First-principles data

r²SCAN run on trigonal Mg5ZnO6 [P31m], +1% isotropic strain within the (10-10) plane finished: electron band mass = 0.35 m_0
PET-OMat-S (machine-learned potential) run on hexagonal AgCu2Al [P-6m2] finished: Voigt–Reuss–Hill shear modulus = 38.90 GPa, Hill-averaged Young's modulus = 104.3 GPa, elastic constant C11 = 154.3 GPa, elastic constant C12 = 88.15 GPa, elastic constant C13 = 73.61 GPa, elastic constant C33 = 202.1 GPa
DFT-LDA run on tetragonal YInN2 [P4/mmm], at 3 gigapascals finished: volume per atom = 13 Å3/atom
HSE run on BaSnTi2O6 [Amm2] finished: calculated band-gap energy = 2.7 eV